Calculated properties

Task: estimate the ωB97X-D3(BJ) result for gaseous SnH2(OMe)2⁻ (doublet, anion of: dihydridodimethoxotin).
Answer: zero-point energy 2.546 eV

Task: estimate the DD-PBE0 on HSE06 geometries result for Ni on Si's site in 4H-SiC (P63mc) (4H polytype, charge -1, spin 3/2, on the hexagonal site of Si, about C3v symmetry, nucleus: Si with 4 C at 1.88 to 1.89 Å, 6.17 Å from the atom with the most spin, mean of 3 alike) (remark: the isotropic part lacks core polarization).
Answer: isotropic ²⁹Si hyperfine coupling a -1.49 MHz and axial ²⁹Si hyperfine coupling b (A∥ = a + 2b) -0.14 MHz

Task: estimate the HSE06 result for H adatom on freestanding monolayer 1T-PtS₂ (remark: not checked against measurements).
Answer: binding energy of the free neutral atom to the sheet (positive if bound) 1.50 eV

Q: What does LAK on r²SCAN geometries give for an O atom (neighbours Zn at 1.96 Å (which has 4 O), In at 2.04 Å (5 O), In at 2.10 Å (6 O); 2.44 Å from the defect) at interstitial H (charge 0; as H on metal; nearest metals Zn at 1.7 Å, In at 2.6 Å, In at 2.7 Å, Zn at 3.0 Å and Ga at 3.0 Å) in amorphous 3:1:2 indium-gallium-zinc oxide (remark: a learned potential made the glass; the structure isn't a minimum in HSE06; this form is never the stable one in HSE06)?
A: The net s spin on the atom (in its PAW sphere) is 0.007 electrons and the net p spin on the atom (in its PAW sphere) is 0.084 electrons.

Task: estimate the PBEsol (partly with r²SCAN force constants) + T-matrix and Boltzmann transport result for B on Mg's site in MgO (Fm-3m) (neutral, 1 unpaired electron, B relaxed off the site, 1e20 defects/cm³) (remark: the same calculation in r2SCAN missed its lab check; leaves out scattering by the defect's spin or reorientation).
Answer: mean phonon-defect scattering rate from the force-constant change alone (2 THz) 0.71 ns⁻¹, mean phonon-defect scattering rate from the force-constant change alone (3 THz) 3.9 ns⁻¹, mean phonon-defect scattering rate from the force-constant change alone (4 THz) 15 ns⁻¹, mean phonon-defect scattering rate from the force-constant change alone (6 THz) 190 ns⁻¹, mean phonon-defect scattering rate from the force-constant change alone (8 THz) 150 ns⁻¹ and mean phonon-defect scattering rate from the force-constant change alone (12 THz) 200 ns⁻¹

Task: estimate the HSE06 on r²SCAN+rVV10 geometries result for tellurium-doped ZrO₂ in the polar Pca2_1 phase, Te on 3.12% of cation sites (stress-free, Zr₃₁TeO₆₄ SQS supercell, one configuration) (remark: not checked against measurements).
Answer: computed band gap (counting any defect levels) 4.46 eV

Task: estimate the scalar-relativistic r²SCAN result for the boron–bromine neutral-atom pair in isolation (lowest state found, referenced to the free atoms) (remark: not checked against measurements).
Answer: interaction energy (1.5 Å apart) -2.078 eV and interaction energy (1.6 Å apart) -3.451 eV

Task: estimate the HSE06 on r²SCAN+rVV10 geometries result for antipolar o-HfO₂ (Pbca) with 3.12% Ba cation substitution compensated by 1.56% vacancies on the O sublattice (polar-phase (001) in-plane lattice, ε∥ = +3%, this phase in its lowest-energy epitaxial orientation, single quasirandom Hf₃₁BaO₆₃ supercell) (remark: not checked against measurements).
Answer: computed band gap (counting any defect levels) 5.72 eV

Q: What does rev-vdW-DF2 with HSE06 band edges give for the Ir_In defect in rhombohedral ZnInGaO₄ (#160) (using elemental reference phases for the atomic chemical potentials) (remark: not checked against measurements)?
A: The formation energy with Fermi level in mid gap is 2.35 eV and the most stable charge with Fermi level in mid gap is 1 e.

Q: What does ωB97X-D3(BJ) give for gaseous Cu(acac)I (acac: acetylacetonate)?
A: The dipole moment is 6.38 D.

Q: What does detailed balance with unit sticking on rev-vdW-DF2 give for surface-bound HBr on silicon-terminated C54-TiSi₂(111) (remark: this method missed its lab check on binding energies)?
A: The log10 of the desorption rate constant in s⁻¹ (200 °C) is 11.9, the log10 of the desorption rate constant in s⁻¹ (300 °C) is 12.3 and the log10 of the desorption rate constant in s⁻¹ (400 °C) is 12.5.

Q: What does r2SCAN give for SiO2 (P3121) (α-quartz structure, in tension along [2-1-10], other stresses relaxed) (remark: past the peak, where the crystal may have given way; past the first instability in r2SCAN)?
A: The transverse strain (perpendicular to the load and to [01-10], at 36.9% tensile strain) is -11.4 %.

Task: estimate the r²SCAN+rVV10 result for a free-standing (111) film of 5 cation layers cut from rhombohedral (R3) HfO2 (indexed on a 5.1 × 5.1 × 5.1 Å cell, at -1.5% biaxial strain, bare, faces named by its polarization as cut) (remark: not checked against measurements; the film left that phase as it relaxed, and what it became depends on the search).
Answer: mean cation Bader charge in cation layer 1 (counted from the polarization's positive face) 2.67 e, mean cation Bader charge in cation layer 2 (counted from the polarization's positive face) 2.68 e, mean cation Bader charge in cation layer 3 (counted from the polarization's positive face) 2.68 e, mean cation Bader charge in cation layer 4 (counted from the polarization's positive face) 2.68 e and mean cation Bader charge in cation layer 5 (counted from the polarization's positive face) 2.67 e

Task: estimate the CCSD(T)//PBE0-D3(BJ) result for the gas-phase reaction AlH2(OtBu) → AlH + tBuOH (remark: not checked against measurements).
Answer: activation enthalpy at 298 K (one step) 292.7 kJ/mol

Q: What does HSE06 on r²SCAN+rVV10 geometries give for h-BN-like Al₀.₆₇Sc₀.₃₃N with 12.5% Y substitution on the cation sublattice, layers constrained to be planar (stress-free, Al₂₆Sc₁₆Y₆N₄₈ SQS supercell, one configuration) (remark: not checked against measurements)?
A: The highest filled level relative to the wurtzite phase's (aligned at the anions) is 1.22 eV and the lowest empty level relative to the wurtzite phase's (aligned at the anions) is -0.75 eV.

Q: What does HSE06 (relaxed in HSE06) + transition-state theory with r²SCAN prefactors give for interstitial H in amorphous In-Ga-Zn oxide (In:Ga:Zn = 4:1:1) (174-atom sample no. 2) (remark: a learned potential made the glass; the activation energy is too high, to judge by measurements)?
A: The activation energy of the defect's diffusivity (charge +1, 100 to 400 °C) is 1.23 eV and the log10 of the diffusivity's Arrhenius prefactor in cm²/s (charge +1, 100 to 400 °C) is -1.7.

Q: What does r²SCAN+rVV10 give for one Sr atom on a perfect, vacancy-free 1T-ZrS₂ ML sheet (freestanding) (remark: this method missed its lab check; may not be converged)?
A: The energy relative to the free atom (at the transition state for passing through) is 1.43 eV and the energy relative to bulk Sr (at the transition state for passing through) is 3.41 eV.

Q: What does r²SCAN+rVV10//rev-vdW-DF2 give for Ru(0001) with adsorbed ZnF (remark: the same calculation in rev-vdW-DF2 missed its lab check)?
A: The formation energy (against Zn(s), HF(g) and H2(g)) is -1.05 eV.

Task: estimate the DD-PBE0 result for the N_O defect in a-In-Ga-O (In/Ga = 2/1) (on a threefold O site with Ga (1.92, 1.94 Å) and In (2.06 Å) neighbors in the defect-free host, Fermi energy at the conduction band edge, with respect to ½N₂ and ½O₂) (remark: a learned potential made the glass; not checked against measurements, and a related check on crystals missed; a single hole may be bound too weakly; one site in one model).
Answer: formation energy (charge 0) 4.21 eV

Q: What does r2SCAN give for Ti at the Σ7 (321) symmetric tilt boundary with a [-111] tilt axis in bcc molybdenum (number of solute atoms per unit GB area = 1.08 nm⁻²) (remark: this method missed its lab check; the solute's site lies off the boundary plane)?
A: The segregation energy from its most stable site in bulk Mo (negative if bound) (most stable site) is 0.01 eV.

Q: What does PBE0-D3(BJ)//ωB97X-D3(BJ) give for the gas-phase dissociative ionization e⁻ + Mo(NtBu)(OH)2 → Mo(NtBu)(OH) + OH⁺ + 2 e⁻ (remark: not checked against measurements; a ground state's spin is unsure)?
A: The thermochemical threshold energy at 0 K is 16.93 eV.

Q: What does rev-vdW-DF2 give for Al(CH₃)₃Cl(a) → Al(CH₃)₂Cl(a) + CH₃(a) on the tungsten (110) surface (remark: the barrier may be far too high, as the path may not begin at the reactant's lowest pose; the path may not begin at the reactant's pose)?
A: The Al-C distance in the transition state (breaking bond) is 2.59 Å, the magnitude of the transition state's imaginary frequency (rigid slab) is 100 cm-1, the net Bader charge on the adsorbate in the transition state is -0.55 e and the zero-point correction to the forward barrier is 0.00 eV.

Task: estimate the r2SCAN result for slip by 1/2[1-11] on (110) in MoSi2 (I4/mmm) (between atomic planes 2.25 Å apart, under 2% tensile biaxial strain in the plane) (remark: not checked against measurements).
Answer: unstable stacking fault energy (relaxed only along the normal) 2394 mJ/m², fraction of the slip at the energy's maximum (relaxed only along the normal) 0.27 and greatest restoring stress (relaxed only along the normal) 31.33 GPa

Q: What does B2GP-PLYP-D3(BJ)//ωB97X-D3(BJ) give for the gas-phase ion-pair formation e⁻ + MoMe3 → MoMe2⁺ + CH3⁻ + e⁻ (remark: not checked against measurements)?
A: The thermochemical threshold energy at 0 K is 9.91 eV.